Simulation summary

Ag6Al5 (No. 8) / DFT-r2SCAN / unit cell dimension a: 14.82 Å / lattice parameter b: 2.911 Å / lattice parameter c: 8.410 Å
LaYO3 (P-6m2), N substituting for O, 1 in 18 / DFT-r2SCAN / unit cell dimension a: 6.165 Å / lattice parameter c: 3.160 Å / average nearest-neighbor distance at the 4-coordinate dopant site: 2.431 Å / volume change per atom: 0.826 %
ordered PtS0.5Se1.5 (No. 156), Fe dopant on a Pt site (Fe(Pt)) (next to 3 S and 3 Se), 1 in 8 / r2SCAN+rVV10 / unit cell dimension a: 3.680 Å / lattice parameter c: 10.18 Å / average nearest-neighbor distance at the 6-coordinate dopant site: 2.384 Å / volume change per atom: -3.569 %
MgHf5Ir6 (No. 12), Fe dopant on an Ir site (Fe(Ir)) (next to 6 Hf, 4 Ir and 2 Mg), 1 in 12 / DFT-r2SCAN / unit cell dimension a: 8.282 Å / lattice parameter b: 13.12 Å / lattice parameter c: 4.388 Å / average nearest-neighbor distance at the 12-coordinate dopant site: 2.881 Å / volume change per atom: -0.755 %
AuNi5Te8 (No. 119), Co dopant on a Ni site (Co(Ni)) (4-fold site), 1 in 10 / DFT-r2SCAN / unit cell dimension a: 7.671 Å / lattice parameter c: 10.84 Å / average nearest-neighbor distance at the 4-coordinate dopant site: 2.466 Å / volume change per atom: -0.324 %
chalcopyrite CdSnAs2 (I-42d), In substituting for Cd, 1 in 8 / DFT-PBEsol (remark: doubtful: the k-mesh, or the interpolation on it, may be too coarse) / unit cell dimension a: 6.175 Å / lattice parameter c: 11.86 Å
TiSi4C5 (Cm), P substituting for C (site 3 of 5), 6.67% P / DFT-r2SCAN / unit cell dimension a: 10.56 Å / lattice parameter b: 3.155 Å / lattice parameter c: 7.814 Å / average nearest-neighbor distance at the 4-coordinate dopant site: 2.200 Å / volume change per atom: 3.853 %
CaTaAs2 (No. 166), P dopant on an As site (P(As)), 1 in 14 / DFT-r2SCAN / unit cell dimension a: 3.780 Å / lattice parameter c: 20.36 Å / average nearest-neighbor distance at the 6-coordinate dopant site: 2.676 Å / volume change per atom: -0.502 %